DFT results

[PET-OMat-S (machine-learned potential)] In2Ga4P3As3 in P-4m2, neutral phosphorus self-interstitial, supercell size: 24 atoms, reference: pure elements: formation energy = 2.54 eV
[r²SCAN+SOC] Cu2HfSSe2 in P-1, neutral xenon interstitial defect, supercell size: 24 atoms, reference: pure elements (remark: doubtful: it includes the strain energy of another functional's geometry): formation energy = 6.25 eV
[PBEsol] Ti5V8 in R-3m, neutral V vacancy (12-fold site), 52-atom cell, Ti-rich: formation energy = 0.64 eV
[HSE06] MgY3Rh8 in Cm, neutral rhodium vacancy (site 1 of 4), supercell size: 36 atoms, reference: pure elements (remark: doubtful: it includes the strain energy of another functional's geometry): formation energy = 2.03 eV
[PBEsol] MgLa3In12 in P4/mmm, neutral Mg-on-In antisite (site 2 of 5), 32-atom cell, from the pure elements: formation energy = -0.11 eV
[r2SCAN] alpha-cristobalite GeO2 in P41212, neutral oxygen self-interstitial, in the oxygen-rich limit, using a cell of 24 atoms: formation energy = 1.86 eV
[r²SCAN+rVV10] SrScAs in P4/nmm, neutral antisite scandium on the arsenic sublattice, supercell size: 48 atoms, reference: pure elements: formation energy = 5.40 eV
[LDA] TiNbMoAl5 in P4/mmm, neutral Al-on-Mo antisite, 32-atom cell, from the pure elements (remark: doubtful: it includes the strain energy of another functional's geometry): formation energy = -0.90 eV
[HSE06] MgSnSi2O6, neutral Mg-on-Si antisite in a sheet, 30-atom cell, from the pure elements (remark: doubtful: it includes the strain energy of another functional's geometry): formation energy = 5.88 eV
[SevenNet-0 (machine-learned potential)] ordered In0.875Al0.125Sb in Amm2, neutral antisite aluminum on the indium sublattice (site 2 of 4), supercell size: 32 atoms, reference: pure elements: formation energy = -0.12 eV
[MS2] Hf2WSi3C6 in P3m1, neutral antisite carbon on the silicon sublattice (site 2 of 3), supercell size: 36 atoms, reference: pure elements (remark: doubtful: it includes the strain energy of another functional's geometry): formation energy = 4.93 eV
[r²SCAN+rVV10] Cu2CdSnS3Se in Cm, neutral Se vacancy, 32-atom cell, from the pure elements (remark: doubtful: it includes the strain energy of another functional's geometry): formation energy = 1.86 eV
[SevenNet-0 (machine-learned potential)] HfSnSe2Te2 in P-3m1, neutral antisite tellurium on the tin sublattice, supercell size: 24 atoms, reference: pure elements (remark: doubtful: it includes the strain energy of another functional's geometry): formation energy = 1.18 eV
[PBEsol] Ba3YHf2O9 in P-3m1, neutral barium vacancy (site 1 of 2), supercell size: 30 atoms, reference: pure elements: formation energy = 9.16 eV
[r2SCAN] Sr3AlO4H in I4/mcm, neutral O vacancy, 36-atom cell, from the pure elements: formation energy = 6.61 eV
[r²SCAN+rVV10] ordered Ta0.5Nb0.5O2 in I41, neutral oxygen vacancy (site 4 of 4), supercell size: 24 atoms, reference: pure elements: formation energy = 6.42 eV
[PBEsol] PtS in P42/mmc, neutral Pt interstitial, under +1.5% of biaxial strain in the (001) plane, 32-atom cell, Pt-rich: formation energy = 2.99 eV
[PBEsol] V5Ru6Si in Cmmm, neutral vanadium vacancy (next to 8 Ru and 6 V), supercell size: 36 atoms, reference: pure elements: formation energy = 1.53 eV
[MACE-MPA-0+D3(BJ) (machine-learned potential)] PbCd5S3Te3 in Cm, neutral antisite lead on the cadmium sublattice (site 4 of 5), supercell size: 36 atoms, reference: pure elements: formation energy = 0.54 eV
[HSE06] KCr4O8 in I4/m, neutral Cr vacancy, 26-atom cell, from the pure elements (remark: doubtful: it includes the strain energy of another functional's geometry): formation energy = 8.76 eV
[LDA] MnSnS4, neutral manganese vacancy in a sheet, supercell size: 36 atoms, reference: pure elements: formation energy = 5.38 eV
[r²SCAN+D3(BJ)] MgCu2GeSe4 in I-42m, neutral Cu-on-Mg antisite, 32-atom cell, from the pure elements: formation energy = 2.36 eV
[PBEsol] Ti3SiO8 in P2/m, neutral antisite titanium on the silicon sublattice, supercell size: 48 atoms, reference: pure elements: formation energy = -1.21 eV
[PET-MAD-S 1.6 (machine-learned potential)] CaTl3 in Pm-3m, neutral antisite thallium on the calcium sublattice, in the calcium-rich limit, using a cell of 32 atoms: formation energy = 1.98 eV